Computed values

double N substitution at adjacent upper and lower S sites of an isolated 2H-MoS2 monolayer; r2SCAN+rVV10 (remark: a lower bound, as the guest's own compounds aren't counted; not checked against measurements); formation energy when neutral (Mo-rich, with N from N2 gas) 0.67 eV; formation energy when neutral (S-rich, with N from N2 gas) 3.44 eV
Sb substitutional at the S site of freestanding single-layer 2H-WS2; r2SCAN+rVV10 (remark: not checked against measurements); formation energy when neutral (from solid Sb and α-S) 2.89 eV
single Au atom adsorbed on free-standing pentagonal PdSe2 monolayer; hybrid DFT (HSE06) (remark: depends on the cell's size; a hybrid suits the metal reservoir poorly; not checked against measurements); formation energy when neutral (from fcc Au) 1.91 eV
H substitutional at the Se site of freestanding single-layer 2H-MoSe2; rev-vdW-DF2 (remark: not checked against measurements); formation energy when neutral (from H2 gas and solid Se) 2.34 eV
Nb on W's site in free-standing monolayer 2H-WSe2; hybrid DFT (HSE06) (remark: depends on the cell's size; not checked against measurements); formation energy when neutral (from bcc Nb and bcc W) -0.88 eV
Bi on Te's site in free-standing monolayer 2H-MoTe2; r2SCAN+rVV10 (remark: not checked against measurements); formation energy when neutral (from solid Bi and solid Te) 1.54 eV
an adatom of Au on the S face on free-standing monolayer MoSSe (Janus 2H); rev-vdW-DF2 (remark: not checked against measurements); formation energy when neutral (from fcc Au) 2.42 eV
Cl atom adsorbed on the surface of a freestanding 1T-SnS2 monolayer; rev-vdW-DF2 (remark: not checked against measurements); formation energy when neutral (from Cl2 gas) 0.45 eV
Sn-site vacancy in a freestanding monolayer of the 1T polytype of SnSe2; rev-vdW-DF2 (remark: the same atoms are lower as another defect; depends on the cell's size; not checked against measurements); formation energy when neutral (from α-Sn) 3.05 eV; formation energy when neutral (Sn-rich) 3.05 eV; formation energy when neutral (Se-rich) 2.24 eV
substitutional Ge on the Se site in freestanding 1T-PtSe2 monolayer; r2SCAN+rVV10 (remark: a lower bound, as the guest's own compounds aren't counted; not checked against measurements); formation energy when neutral (Pt-rich, with Ge from diamond-structure Ge) 0.77 eV; formation energy when neutral (Se-rich, with Ge from diamond-structure Ge) 1.30 eV
N vacancy filled by O2 in a freestanding h-BN monolayer; hybrid DFT (HSE06) (remark: a lower bound, as the guest's own compounds aren't counted; not checked against measurements); formation energy when neutral (B-rich, with O from O2 gas) -3.89 eV; formation energy when neutral (N-rich, with O from O2 gas) -1.22 eV
Mo vacancy in freestanding monolayer MoSi2N4; rev-vdW-DF2 (remark: not checked against measurements); formation energy when neutral (from bcc Mo) 8.17 eV
substitutional Re on the Ti site in freestanding TiS3 monolayer; r2SCAN+rVV10 (remark: depends on the cell's size; not checked against measurements); formation energy when neutral (from hcp Re and hcp Ti) 3.99 eV
substitutional Ti on the Zr site in freestanding 1T-ZrSe2 monolayer; r2SCAN+rVV10 (remark: a lower bound, as the guest's own compounds aren't counted; not checked against measurements); formation energy when neutral (Zr-rich, with Ti from hcp Ti) 0.99 eV; formation energy when neutral (Se-rich, with Ti from hcp Ti) -3.50 eV
substitutional Re on the Hf site in freestanding 1T-HfSe2 monolayer; hybrid DFT (HSE06) (remark: a hybrid suits the metal reservoir poorly; not checked against measurements); formation energy when neutral (from hcp Re and hcp Hf) 4.38 eV
substitutional Se on the Ga site in freestanding GaSe monolayer; hybrid DFT (HSE06) (remark: not checked against measurements); formation energy when neutral (from solid Se and solid Ga) 2.92 eV; formation energy when neutral (Ga-rich) 4.34 eV; formation energy when neutral (Se-rich) 1.50 eV
a vacancy of Se in free-standing monolayer SnSe (puckered); r2SCAN+rVV10 (remark: not checked against measurements); formation energy when neutral (from solid Se) 2.17 eV; formation energy when neutral (Sn-rich) 1.52 eV; formation energy when neutral (Se-rich) 2.17 eV
OH group replacing one S atom in a suspended 1T-PtS2 monolayer; r2SCAN+rVV10 (remark: a lower bound, as the guest's own compounds aren't counted; not checked against measurements); formation energy when neutral (Pt-rich, with O from O2 gas and H from H2 gas) -1.10 eV; formation energy when neutral (S-rich, with O from O2 gas and H from H2 gas) -0.54 eV
Sn_Ge in free-standing puckered monolayer GeSe; rev-vdW-DF2 (remark: a lower bound, as the guest's own compounds aren't counted; not checked against measurements); formation energy when neutral (Ge-rich, with Sn from α-Sn) -0.35 eV; formation energy when neutral (Se-rich, with Sn from α-Sn) -0.64 eV
Sn_ads on free-standing monolayer puckered SnS; hybrid DFT (HSE06) (remark: not checked against measurements); formation energy when neutral (from α-Sn) 1.54 eV; formation energy when neutral (Sn-rich) 1.54 eV; formation energy when neutral (S-rich) 2.36 eV
an adatom of Bi on free-standing monolayer GaS; rev-vdW-DF2 (remark: not checked against measurements); formation energy when neutral (from solid Bi) 2.53 eV
substitutional As on the S site in freestanding 1T-HfS2 monolayer; rev-vdW-DF2 (remark: a lower bound, as the guest's own compounds aren't counted; not checked against measurements); formation energy when neutral (Hf-rich, with As from solid As) 0.64 eV; formation energy when neutral (S-rich, with As from solid As) 3.00 eV